## WSiC2 (010) [Pmn2_1], 19.9 Å slab
PBEsol results
remark: doubtful: the cells may differ in a second way, such as a distortion that only some of them made, so their differences needn't come from the stated change
D(E) averaged from about 0.2 eV below to about 0.2 eV above E_F: 0.654 states/eV per atom

## Nb, (111) film, about 8 Å thick, with Mo for the outermost Nb
r2SCAN results
D(E) averaged from about 0.2 eV below to about 0.2 eV above E_F: 0.936 states/eV per atom

## Nb2AsP [Imm2], (010) surface, 6.9 Å film
PBEsol results
D(E) averaged from about 0.2 eV below to about 0.2 eV above E_F: 0.658 states/eV per atom

## MnSnH3 [Cmcm]
PBE+D3(BJ) results
D(E) averaged from about 0.2 eV below to about 0.2 eV above E_F: 0.277 states/eV per atom